a single Cu adatom on Al(111) with Si in a quarter of its top layer by r2SCAN+rVV10 (remark: not checked against measurements; the adatom is metastable, as it's lower once it enters or rearranges the surface; it's partly embedded in the top layer; the added element's arrangement is assumed) => lowest hopping diffusion barrier 0.421 eV, adatom–substrate atom exchange barrier 0.153 eV
a single Nb adatom on Cu(111) by r2SCAN+rVV10 (remark: this method missed its lab check on barriers) => lowest hopping diffusion barrier 0.021 eV
nickel adatom on tungsten (211) by DFT-PBEsol (remark: the same calculation in r2SCAN+rVV10 missed its lab check on barriers; the search for paths was incomplete) => lowest hopping diffusion barrier 0.501 eV, E_a for hopping along the second-fastest diffusion direction 1.287 eV
single Ti adatom on F-terminated Si(111) (one F per surface Si atom) by HSE06//r2SCAN+rVV10 (remark: the same calculation in r2SCAN+rVV10 missed its lab check on barriers; the adatom is metastable, as it's lower once it enters or rearranges the surface; it may sink or react before it hops; the program warned about an electronic state; an idealized termination) => lowest hopping diffusion barrier 0.394 eV